[r2SCAN] monoclinic BCd₁₁Hg₁₂O₂₄ [C2/m]: computed band gap Eg = 0.0 eV